DFT results

ordered HfTa0.5Nb0.5C2 [C2/m, monoclinic], +3% (001) biaxial strain
functional: r2SCAN
first-shell Ta bond distance (max.): 2.299 Å
perpendicular strain ε⊥ along the (001) normal: -1.385 %

B1 GeC
functional: LDA
average DOS within approximately ±0.2 eV of the Fermi level: 0.424 states/eV per atom
mean Fermi velocity ⟨vF⟩: 6.944 10⁵ m/s

ordered Zr0.25Hf0.75O2 [Pmm2, orthorhombic]
functional: SevenNet-0 (machine-learned potential)
V/N: 21 Å³/atom

NaLiTaVO6 [R3], +1.2% biaxial strain in the (11-20) plane
functional: PBE
remark: doubtful
CBM effective mass: 2.05 m_0

Al3B5N8 [Cm, monoclinic]
functional: GLLB-SC
hole eff. mass (directional harmonic avg.): 0.745 m_0

MnCoAl2 [P4/mmm, tetragonal], -2.4% (110) biaxial strain
functional: r2SCAN
remark: doubtful
magnetization M: 0.4 μB/atom

YSc6InN8 [C2/m, monoclinic]
functional: PBEsol
hole eff. mass (directional harmonic avg.): 0.378 m_0

ordered Cd0.4Zn0.6S0.8Se0.2 [R3m, rhombohedral], -2.4% (0001) biaxial strain
functional: PBE
hole eff. mass (directional harmonic avg.): 0.331 m_0
E_strain: 9.308 meV per atom
mean in-plane stress σ∥ (positive = tensile): -2.704 GPa

VSnSe4 [P-3m1, trigonal], -3.6% biaxial strain in (0001), no Poisson relaxation
functional: LDA
remark: doubtful: the average over energy may be far from the value at the Fermi level itself, and can even change the other way
average DOS within approximately ±0.2 eV of the Fermi level: 0.462 states/eV per atom

Sn2CGe [P-4m2, tetragonal]
functional: r2SCAN
second-order elastic constant C33: 130.2 GPa
second-order elastic constant C44: 58.90 GPa
Hill-averaged Poisson ratio: 0.256
Vickers hardness (empirical model): 7.045 GPa
isotropic aggregate VP: 4.827 km s⁻¹
polycrystalline transverse sound velocity: 2.763 km s⁻¹

HgZnS2 [P3m1], +0.5% biaxial strain in the (10-10) plane
functional: PBEsol
remark: without LO-TO splitting
highest-frequency Γ mode without LO–TO splitting: 322 cm-1

TiW [Cmmm], +3.6% uniaxial strain along [001]
functional: EAM (force field)
remark: without LO-TO splitting
highest-frequency Γ mode without LO–TO splitting: 253 cm-1